Calculated properties

DD-RSH-CAM predicts that a Pd dopant on a Si site in α-quartz silica in P3221 has a distance from the Pd atom to its nearest neighbour, O (charge -2) of 2.03 Å, a displacement of the Pd atom from the lattice site (charge -2) of 0.59 Å, a distance from the Pd atom to its nearest neighbour, O (charge -3) of 2.10 Å, a displacement of the Pd atom from the lattice site (charge -3) of 0.59 Å, a distance from the Pd atom to its nearest neighbour, O (charge -4) of 2.04 Å and a displacement of the Pd atom from the lattice site (charge -4) of 0.93 Å.
DD-RSH-CAM predicts that a Pd dopant on a Zr site in monoclinic zirconium dioxide in P21/c has a distance from the Pd atom to its nearest neighbour, O (charge 0) of 1.91 Å, a displacement of the Pd atom from the lattice site (charge 0) of 0.31 Å, a distance from the Pd atom to its nearest neighbour, O (charge -1) of 1.96 Å, a displacement of the Pd atom from the lattice site (charge -1) of 0.32 Å, a distance from the Pd atom to its nearest neighbour, O (charge -2) of 1.96 Å and a displacement of the Pd atom from the lattice site (charge -2) of 0.80 Å.